Simulation summary

Task: estimate the LDA result for orthorhombic ordered Sn₀.₇₅Ge₀.₂₅O₂ (Pmmm) ((001) biaxial strain, ε = -0.5%).
Answer: direction-averaged hole mass m_h (harmonic mean) 1.531 m0

Task: estimate the RPBE result for a freestanding sheet of SnPtS₂Se₂ (biaxial strain ε_∥ = +2.4%).
Answer: direction-averaged hole mass m_h (harmonic mean) 0.507 m0

Task: estimate the PBE+rVV10L result for trigonal YGaInN₃ (P3m1) (fixed YScInN₃ cell).
Answer: direction-averaged hole mass m_h (harmonic mean) 0.675 m0

Task: estimate the PBE+D3(BJ) result for rhombohedral BiInSe₂Te (R3m).
Answer: direction-averaged hole mass m_h (harmonic mean) 0.289 m0

Task: estimate the PBE result for InAl2P2As (Imm2) (on the lattice of GaAl2P2As) (remark: doubtful).
Answer: direction-averaged hole mass m_h (harmonic mean) 0.531 m0

Q: What does PBE give for tetragonal MgPbO₂ (P4/nmm)?
A: The direction-averaged hole mass m_h (harmonic mean) is 1.028 m0.

Task: estimate the RPBE result for tetragonal ordered Cs₀.₅Rb₀.₅Cl (P4/mmm) (remark: doubtful).
Answer: direction-averaged hole mass m_h (harmonic mean) 1.769 m0

Q: What does WC give for rhombohedral YInN₂ (R3̄m)?
A: The direction-averaged hole mass m_h (harmonic mean) is 0.597 m0.